When Heusler TiFe2Ga (+1.5% biaxial strain in the (001) plane) is calculated with GGA-PBEsol, the mean Fermi speed is 1.942 10⁵ m/s, the electron spin polarization in an energy window around E_F is -81.23 %, the maximum site-projected spin moment is 0.600 Bohr magnetons, the ΔE vs. the undeformed cell is 5.153 meV atom⁻¹ and the average in-plane stress (tensile positive) is 4.878 GPa. When H8Mn3P2O12 [P21/c] is calculated with r²SCAN (remark: not the ground state), the volume is 9.3 Å³ per atom. We ran rSCAN on InGa3PSb3 [Amm2] and found that its theoretical min. direct gap is 0.245 eV. When W2Ir3Co3 [P-6m2] (+1.5% biaxial strain in the (11-20) plane, other dimensions held) is calculated with GGA-PBEsol, the magnetic moment is 0.20 μB per atom. We ran GGA-PBEsol on Fe2CoCuB4 [Imm2] (-0.8% uniaxial strain along [100]) and found that its DOS near E_F (about ±0.2 eV) is 0.517 states/eV per atom, its electron spin polarization in an energy window around E_F is -39.00 %, its maximum site-projected spin moment is 0.864 Bohr magnetons, its ΔE vs. the undeformed cell is 0.445 meV atom⁻¹ and its uniaxial stress (tension positive) is -2.075 GPa. We ran HSE on Ag2MnSiS4 [I-42m] (spins 120° spiral) and found that its theoretical band-gap energy is 2.60 eV. When LuC2 (lutetium dicarbide) [C2/m] is calculated with SG4, the volume is 12.0 Å³ per atom. When Mg3YTe4 [Cmmm] is calculated with HSE (remark: doubtful: it includes the strain energy of another functional's geometry), the heat of formation is -1.07 eV atom⁻¹. When TaIn2O4 [Imma] is calculated with SevenNet-0 (machine-learned potential) (remark: doubtful: it relaxed to a cell whose proportions differ from the given one's by over 8%), the heat of formation is -1.83 eV atom⁻¹. When ScRhCoSi2 [C2] (+1% uniaxial strain along [100]) is calculated with GGA-PBEsol, the DOS near E_F (about ±0.4 eV) is 0.522 states/eV per atom, the ΔE vs. the undeformed cell is 1.154 meV atom⁻¹ and the uniaxial stress (tension positive) is 2.539 GPa. When Mg2HgZnTe4 [R3m] is calculated with PET-OMat-S (machine-learned potential), the G_VRH is 13.52 GPa, the Hill-averaged Young's modulus is 35.97 GPa, the C11 is 56.80 GPa, the C12 is 26.25 GPa, the C13 is 22.16 GPa and the C33 is 63.59 GPa. We ran AM05 on Ni2CuAl5 [Imm2] (remark: doubtful: it includes the strain energy of another functional's geometry) and found that its heat of formation is -0.27 eV atom⁻¹. We ran r²SCAN on SrFeRhAs2 [F222] (F222 order) and found that its density ρ is 6.907 g/cm3, its average nearest-neighbor distance ⟨d_NN⟩ is 2.510 Å, its unit cell dimension a is 5.653 Å, its b-axis lattice constant is 11.95 Å and its unit-cell parameter c is 16.92 Å. When Ru2HfVN4 [R3m] (on the lattice of Al2HfVN4) is calculated with PBEsol+DMFT, the largest persistent d-electron local moment in the paramagnet is 0.332 Bohr magnetons, the largest equal-time local magnetic moment of any d shell is 1.659 Bohr magnetons and the quasiparticle mass renormalisation is 1.276. When TaMo [C2/m] is calculated with r²SCAN+SOC, the DOS near E_F (about ±0.2 eV) is 0.606 states/eV per atom. We ran rSCAN on InAlPSb [P3m1] and found that its theoretical band-gap energy is 0.40 eV.